At the HSE06 hybrid DFT level, HfGeN2O (Cc) ((001)-plane biaxial strain: -1.5%) shows a calculated band gap of 4.9 eV.

At the sX-LDA level, PtHfO4 (I4_1md) shows a calculated band gap of 2.8 eV.

At the TASK level, Zn5SeTe4 (Cm) (under uniaxial strain of +3% in the [001] direction) shows a calculated band gap of 2.3 eV.

According to HSEsol, CTe2 (P-3m1) has a calculated band gap of 0.0 eV.

At the r2SCAN meta-GGA level, CoCu5Pd3 (Imm2) (at 10 GPa) shows a calculated band gap of 0.0 eV.

At the HSE06 hybrid DFT level, SnHg2ZnTe4 (R3m) shows a calculated band gap of 0.0 eV.

According to TM, Cu5NiPt4 (P4/mmm) ((001)-plane biaxial strain: +2%) has a calculated band gap of 0.0 eV.

According to HSE06 hybrid DFT, SrB2O3F2 (P31m) has a calculated band gap of 9.4 eV.